First-principles data

HSE gives C on Si's site near the interface of SiO2 on the polar faces of 4H-SiC (0.8 Å into the 4H-SiC from interface 1, the Si face, (0001), of 4H-SiC against SiO2) (remark: one site in one model; this method missed its lab check) a thermodynamic charge-state transition energy (0/-2) measured from the valence band top of 4H-SiC of 2.99 eV.